Computed values

dried non-crystalline SiO$_{2}$ with strained, surface-exposed Si and free OH at an areal density of 1.4 nm⁻², surface O atom (bonded to Si, and to C of the adsorbate; 0.2 Å below the adsorbate-free surface's top heavy atom) beside reacted MeCHO (inserted into a surface Si-O bond), adsorbed at a surface density of 0.69 × 10¹⁴ per cm²
functional: r²SCAN+rVV10
remark: one small patch, and a learned potential made the glass; the surface is metastable, as it has a lower form; other products may be lower
oxygen–silicon bond length: 1.61 Å
length of the O-C bond to the adsorbed species: 1.41 Å